a-In–Ga–Zn–O with cation ratio In:Ga:Zn = 2:1:2, Zn atom (neighbours O at 1.91, 1.99, 1.99 and 2.01 Å; nearest metal Zn at 2.83 Å; 3.65 Å from the defect) at interstitial H (charge +1; as a hydroxyl; nearest metals Zn at 2.5 Å, Zn at 2.5 Å, Zn at 2.5 Å, In at 2.6 Å and In at 2.7 Å); LAK on r2SCAN geometries (remark: such values missed their lab check; a learned potential made the glass; the structure isn't a minimum in HSE06); quadrupole coupling C_Q of ⁶⁷Zn 16.3 MHz; field-gradient asymmetry η 0.70
the gas-phase dissociation ZrF4(OMe2) → ZrF4 + Me2O; ωB97M-V//ωB97X-D3(BJ) (remark: not checked against measurements); bond dissociation energy at 0 K 0.87 eV
ordered Hf$_{0.5}$Zr$_{0.5}$O$_{2}$ (Pc), $\mathrm{Si_{Hf}}$-$\mathrm{O_{i}}$ complex, polar orthorhombic phase, Hf and Zr in alternate (001) planes, charge -2, on the O site with 2 Hf at 2.04 to 2.13 Å and 1 Zr at 2.17 Å and the O site with 2 Zr at 2.03 to 2.16 Å and 1 Hf at 2.13 Å, atom: Hf with 8 O at 2.05 to 2.34 Å, 2.2 Å from the defect; DFT (r2SCAN); Bader charge of Hf (ground state) 2.65 e; change in the Bader charge of Hf (from the perfect crystal) -0.01 e
gaseous V(NEtMe)3, name: tris(ethylmethylamido)vanadium; binary-encounter-Bethe (BEB) theory on Hartree-Fock orbitals with an ωB97M-V threshold (remark: not checked against measurements; its ionization threshold is unsure; Hartree-Fock's electronic state may differ from DFT's); peak total electron-impact ionization cross section 34.4 Å²; electron energy at the peak of the ionization cross section 77 eV
gaseous Ru(allyl)Br(CO)⁻, doublet, anion of: (allyl)bromo(carbonyl)ruthenium; ωB97X-D3(BJ); zero-point energy 2.148 eV
aqueous conversion of [Hg(NH3)3(H2O)2]²⁺ (trigonal bipyramidal, singlet) to [Hg(NH3)3(H2O)]²⁺ (tetrahedral, singlet), balanced by liquid water; r2SCAN-D4/SMD//B3LYP-D4 with no outer waters (remark: not checked against measurements); standard Gibbs energy change at 25 °C -4.7 kJ/mol
electron-attachment-induced NO loss from gas-phase Mo(CO)2(NO) giving Mo(CO)2⁻; r2SCAN-D4//ωB97X-D3(BJ) (remark: not checked against measurements); thermochemical threshold energy at 0 K 1.79 eV
a-In–Ga–Zn–O with cation ratio In:Ga:Zn = 4:1:1, In atom (bonded to 6 O at 2.09 to 2.34 Å), defect-free, quenched sample 3; r2SCAN with semicore states (remark: such values missed their lab check, which had only other elements; a learned potential made the glass); quadrupole coupling C_Q of ¹¹⁵In -210 MHz
adsorbate-free Mo(110), C atom (bonded to 3 H and C) of intact adsorbed butanal, coverage 0.89 per nm²; PBEsol ΔSCF on r2SCAN+rVV10 geometries (remark: not checked against measurements; the hole is probably overscreened in this small cell); core-level C 1s binding-energy shift (relative to C bonded to 3 H and C in gaseous butanal, after adding the adsorbate-free surface's work function) -1.04 eV
Si-terminated C54 TiSi2(010) with one adsorbed O atom per cell, cut with its top layer 0.72 Å above the next (Ti) layer, 163 Å² surface cell, with a the shortest axis and c the longest; PBEsol + Boltzmann transport (remark: the same calculation in r2SCAN missed its lab check on pure metals; the bare face reconstructs in this cell); diffuseness 1 - p of electron scattering (share of drift momentum lost, 0 if specular) 0.607; added resistivity times thickness per surface of a thick film (averaged over current directions) 11.77 μΩ cm nm; added resistivity times thickness per surface of a thick film (current along [100]) 9.88 μΩ cm nm; added resistivity times thickness per surface of a thick film (current along [001]) 13.75 μΩ cm nm; diffuse-scattering cross-section per defect 30.2 Å²; rise in resistivity times thickness over the clean surface's, scaled to one defect per nm² 5.85 μΩ cm nm
α-quartz silicon(IV) oxide, $\mathrm{Au_{i}}$, charge +2, spin 1/2, about C2 symmetry, nucleus: O with 2 Si at 1.70 Å and 1 Au at 2.04 Å, 2.04 Å from the atom with the most spin, mean of 2 alike; hybrid DFT (HSE06); net p spin on the atom (in its PAW sphere) 0.060 electrons
interstitial Cr inside the layer in free-standing monolayer 2H-WS2; rev-vdW-DF2 (remark: the same atoms are lower as another defect; its spin or shape changed in this method; not checked against measurements); formation energy when neutral (from bcc Cr) 4.48 eV
CH2NH adsorbed on Si-terminated tetragonal WSi2(112); RPBE//rev-vdW-DF2 (remark: the same calculation in rev-vdW-DF2 missed its lab check); adsorption energy (negative if bound) -1.20 eV; formation energy (against CH4(g), NH3(g) and H2(g)) 1.26 eV
interstitial H atom near the interface of a SiO$_{2}$ layer on Si(111), 0.1 Å into the amorphous SiO2 from interface 2, bonded to 2 Si at charge +1, bonded to 1 Si at charge -1; hybrid DFT (HSE06) (remark: one site in one model); net spin moment (charge state -1) 0.00 μB; length of the H atom's shortest bond, to Si (charge state -1) 1.527 Å; intrinsic atomic orbital (IAO) charge of the H atom (charge state -1) -0.19 e
diamond cubic Si (Fd-3m), Ca migration by the interstitial mechanism, path: the lowest for long-range travel, charge +2; DFT (r2SCAN) (remark: this method missed its lab check); migration barrier at a hydrostatic volume change of -1.5% 1.646 eV; migration barrier at a hydrostatic volume change of +1.5% 1.581 eV; migration barrier at -2% biaxial strain in the (001) plane in the most favourable orientation 1.655 eV; migration barrier at +2% biaxial strain in the (001) plane in the most favourable orientation 1.548 eV; migration barrier at -1% strain under uniaxial stress along [110] in the most favourable orientation 1.563 eV; migration barrier at +1% strain under uniaxial stress along [110] in the most favourable orientation 1.539 eV
β-Si$_{3}$N$_{4}$(0001) with surface group densities of 6.0 nm⁻² for NH$_{2}$ and 6.0 nm⁻² for NH, etch step (*N)2SiF2 + HF(g) + iPrOH(g) → (*N)SiF3 + *NH + CH3(CH(CH3)(OH))(g) (HF breaking the Si-N back bond, with iPrOH as the proton's relay; once the site has reacted with 1 HF; the site also has a dative bond to *NH2), 1.50 nm² cell; r2SCAN+rVV10; highest occupied level of the slab (before the step, relative to vacuum) -4.58 eV; lowest unoccupied level of the slab (before the step, relative to vacuum) -0.71 eV; highest occupied level of the slab (after the step, with any gaseous product gone, relative to vacuum) -4.53 eV; lowest unoccupied level of the slab (after the step, with any gaseous product gone, relative to vacuum) -0.58 eV